First-principles data

MS2 run on tetragonal SrAuCuSi2 in I-4m2 finished: N(E) within ~0.2 eV of EF = 0.305 states/eV per atom
r2SCAN+SOC run on trigonal CuAg in P-3m1 finished: N(E) within ~0.2 eV of EF = 0.281 states/eV per atom
DFT-LDA run on tetragonal Ni5SbTe2 in I4/mmm, at 4 GPa finished: N(E) within ~0.2 eV of EF = 0.682 states/eV per atom
DFT (PBEsol) run on tetragonal Sc2HfCu in P4/mmm, +1% uniaxial strain along [001], other dimensions held finished: N(E) within ~0.2 eV of EF = 1.019 states/eV per atom, avg. Fermi velocity vF = 2.806 10⁵ m/s, strain energy per atom = 0.760 meV/atom, uniaxial normal stress (compression negative) = 1.271 GPa
r2SCAN+rVV10 run on rhombohedral HfTiBS in R3m finished: N(E) within ~0.2 eV of EF = 0.421 states/eV per atom, avg. Fermi velocity vF = 4.032 10⁵ m/s, isotropically averaged Drude plasma energy = 3.707 eV, Drude plasma frequency for light polarized in the basal plane = 4.311 eV, c-axis unscreened plasma energy = 2.013 eV, ρ × λ (directional average) = 15.58 10⁻¹⁶ Ω m²
r2SCAN+rVV10 run on orthorhombic ZnYAl4 in Immm finished: N(E) within ~0.2 eV of EF = 0.318 states/eV per atom
SCAN+rVV10 run on tetragonal AuAl4Si in P4/mmm finished: N(E) within ~0.2 eV of EF = 0.239 states/eV per atom
r2SCAN meta-GGA run on tetragonal Sn4Se5 in I4/m finished: N(E) within ~0.2 eV of EF = 0.459 states/eV per atom, Voigt–Reuss–Hill shear modulus = 18.79 GPa, modulus of elasticity (Hill average) = 49.40 GPa, elastic stiffness c11 = 80.97 GPa, elastic stiffness c12 = 26.33 GPa, elastic stiffness c13 = 24.36 GPa
r2SCAN meta-GGA run on MgLu2RhO6 in R-3 finished: N(E) within ~0.2 eV of EF = 0.441 states/eV per atom, spin polarisation in the vicinity of the Fermi level = -91.31 %, largest atomic spin magnetic moment = 0.538 Bohr magnetons
SCAN run on Co2Ga2Ge in P-3m1 finished: N(E) within ~0.2 eV of EF = 0.623 states/eV per atom
SCAN+rVV10 run on FeRhCoSi in F-43m finished: N(E) within ~0.2 eV of EF = 0.656 states/eV per atom, avg. Fermi velocity vF = 3.587 10⁵ m/s, spin polarisation in the vicinity of the Fermi level = -51.27 %, largest atomic spin magnetic moment = 3.208 Bohr magnetons
vdW-DF3-opt2 run on CuGePTe in R3m finished: N(E) within ~0.2 eV of EF = 0.331 states/eV per atom, avg. Fermi velocity vF = 4.454 10⁵ m/s